Simulation summary

formula	space group	method	volume [Å³ per atom]
tetragonal intermetallic MgIn3	I4/mmm	r2SCAN	24.3